Simulation summary

HSE06 run on rhombohedral Eu2PI(11-20) surface (R-3m), 4.3 Å film finished: ionization potential = 3.57 eV
HSE06 run on orthorhombic V2AuS4(110) surface (Imm2), 12.3 Å film finished: ionization potential = 5.15 eV
HSEsol+SOC run on monoclinic ZnSb2(100) surface (P21/c), 9.8 Å film finished: ionization potential = 4.68 eV
r²SCAN run on delafossite SmCuO2(11-20) surface, 3.6 Å film finished: ionization potential = 4.45 eV
PBEsol run on scheelite-type sodium perrhenate(001) surface, 8.7 Å film finished: ionization potential = 8.04 eV
HSE12s run on hexagonal Ca2AgAuAs2(11-20) surface (P-6m2), 8.8 Å film (remark: doubtful: this k-mesh is coarse for a metal) finished: ionization potential = 4.38 eV
HSE12s run on Li2SrSe2 (P-3m1), (11-20) surface, 12.9 Å film finished: ionization potential = 5.40 eV
PBEsol run on Ca2AlTaO6 (P21/c), (010) surface, 10.8 Å film finished: ionization potential = 5.97 eV
vdW-DF-cx run on monoclinic Zn2SiF8(100) surface (C2/m), 8.7 Å film finished: ionization potential = 8.37 eV
r2SCAN+rVV10 run on Co2P2O7 (C2/m), (110) surface, 5.0 Å film finished: ionization potential = 6.39 eV
HSE06 run on monoclinic LuBiO4(100) surface (P21/c), 7.6 Å film finished: ionization potential = 6.68 eV
HISS+SOC run on SiSbSe3, neutral missing Se atom in a sheet, 30-atom cell finished: ionization potential = 5.79 eV
r2SCAN-L run on BaH4O2Br2 (C2/c), (001) surface, 11.4 Å film finished: ionization potential = 6.44 eV
r2SCAN+D3(BJ) run on orthorhombic C2N2H5Cl (Cmc21), freestanding sheet, 3 layers (remark: doubtful) finished: ionization potential = 7.57 eV
PBEsol+D3 run on monoclinic BiInTe3 (P21/m), freestanding sheet, 1 layer finished: ionization potential = 5.07 eV
HSE06 run on trigonal GaBN2(11-20) surface (P3m1), 7.2 Å film finished: ionization potential = 5.87 eV
HSE06 run on rhombohedral HgGa4Sb4Te(11-20) surface (R3m), 4.4 Å film finished: ionization potential = 5.30 eV
HSE06@PBE run on TlSe-type thallium monosulfide(101) surface, 5.1 Å film finished: ionization potential = 5.48 eV
HSE06 run on Li2O (Fm-3m), (110) surface, 4.9 Å film finished: ionization potential = 5.70 eV
LDA run on monoclinic Sb2STe2 (P2/m), freestanding sheet, 2 layers finished: ionization potential = 5.30 eV
r2SCAN+D3(BJ) run on Lu2CCl2 (R-3m), sheet, 2 layers finished: ionization potential = 5.82 eV
vdW-DF-C09 run on orthorhombic Ba4P2O(110) surface (Cmce), 9.7 Å film finished: ionization potential = 1.74 eV
HSE06 run on trigonal ordered Sc0.5In0.5N(11-20) surface (P3m1), 8.9 Å film finished: ionization potential = 5.01 eV
TPSS run on orthorhombic SnTeS4 (Pmn21), freestanding sheet, 2 layers finished: ionization potential = 5.95 eV
r2SCAN+D4 run on GaAl3BAs5 (R3m), (11-20) surface, 7.8 Å film finished: ionization potential = 5.39 eV
optPBE-vdW run on tetragonal ordered GaP0.75Sb0.25(100) surface (I-42m), 11.2 Å film finished: ionization potential = 4.88 eV
HISS run on K2MnHgCl6 (P-1), (110) surface, 7.2 Å film (remark: not the ground state) finished: ionization potential = 8.04 eV
PBEsol+D3 run on trigonal GaAl2As3(11-20) surface (P3m1), 8.0 Å film finished: ionization potential = 5.17 eV
HISS run on TiSe2 (Fd-3m), (001) surface, 7.5 Å film finished: ionization potential = 6.08 eV
HSE06 run on SrTiN2, thin film exposing the (100) face, about 10 Å thick, with Ge for the outermost Ti finished: ionization potential = 4.40 eV
LDA run on tetragonal ordered Sr0.5Ca0.5Te2(100) surface (P4/nbm), 3.4 Å film finished: ionization potential = 4.70 eV
r2SCAN+SOC run on orthorhombic ordered Sn0.25Ge0.75(110) surface (Pmm2), 10.6 Å film, hydrogen-capped finished: ionization potential = 4.61 eV